Simulation summary

| Compound | Symmetry | Method | Remark | Result |
|---|---|---|---|---|
| ordered ScSe0.75S0.25 | No. 166 | r²SCAN | - | formation energy -1.88 eV per atom |
| (105) Ni4Sn surface | No. 74 | r²SCAN | - | workfunction 4.66 eV |
| FeSi-type PtAl | - | r²SCAN | - | V/N 14.5 Å³/atom |
| (211) scheelite-type yttrium vanadate surface | No. 88 | r²SCAN | - | E_surf 1.03 J/m^2 |
| Zr4AlGe7 | I-4m2 | r²SCAN | - | V/N 18.1 Å³/atom |
| Y3TaN4 | Cmmm | r²SCAN | - | density ρ 7.90 g/cc; formation energy with respect to competing phases 69 meV/atom; cohesive energy 6.67 eV per atom; DOS(EF) 0.21 per eV per atom |
| SnVO4 | Cmmm | Boltzmann equation in the hybrid HSE06 | - | fractional contribution of the wave-like channel to κph at room temperature (BTE, HSE06 force constants) 2.33 %; mean relative phonon linewidth at room temperature (BTE, HSE06) 2.05 % |
| Li2SnSeS2 | No. 36 | HSE06+D3 | - | magnetization M 0.00 μ_B/atom |
| (221) FePt5Ga2 surface | No. 65 | r²SCAN | - | workfunction 5.10 eV |
| VRh4Pt4 | No. 139 | r²SCAN | - | shear modulus μ 134 GPa; E-modulus 346 GPa |
| Ruddlesden-Popper Ba2ZrO4 | - | r²SCAN | - | ε_elec from r2SCAN 4.15 |
| Ba2CuScO4 | P4/mmm | HSE06 | - | calculated band gap 3.45 eV |
| Bi2Sb2Te3Se3 | R3m | strained cells' levels (r2SCAN, without spin-orbit coupling) | - | deformation potential constant for holes 5.3 eV |
| ZnIn2TeSe3 | No. 10 | a photodiode's simulation (drift-diffusion, with HSE06's gap and carriers and r2SCAN+rVV10's spectrum) | for evenly absorbed light, since the calculation absorbs none | photodiode 3 dB bandwidth 6.29 GHz; J_sat 1046.3 A/cm² |
| Y3Ag4Sn4 | C2/m | r²SCAN | - | formation energy -0.55 eV per atom |
| (001) Dy3CuO surface | No. 63 | r²SCAN | - | E_surf 1.21 J/m^2 |